formula, symmetry, theory, remark, total magnetic moment per atom [Bohr magnetons per atom]
BaLaSn2N3, R-3m, r²SCAN, -, 0.00
Mn4AlF15, C2/c, r²SCAN+U, -, 0.80
PdC, P-3, r²SCAN+rVV10, the magnetic order is undecided, 0.21
Zn2O(CN2), P-4m2, r²SCAN+rVV10, -, 0.00
Ni2GaAlS5, C2/m, r²SCAN+rVV10, -, 0.00
MgCd2FeSn2O8, C2, r²SCAN+U, -, 0.00
InAlSe2S, Cc, r²SCAN, -, 0.00
CaMn3O4, Pmn21, HSE06, -, 0.00
Ti4VCo2B12, Immm, r²SCAN, -, 0.00
TiGe2N4, Pnma, r²SCAN+rVV10, -, 0.00
GdZrO4, Pbam, r²SCAN+rVV10, -, 0.00
CaMg6V5O12, Cm, r²SCAN+U, -, 0.00
CoPtAl, Cmcm, r²SCAN, -, 0.00
Pb3O2, P4/nmm, r²SCAN+rVV10, -, 0.00
Bi2Fe2O5, Ima2, r²SCAN+U+rVV10, -, 0.00
Cr7N, P4/nmm, r²SCAN, -, 0.00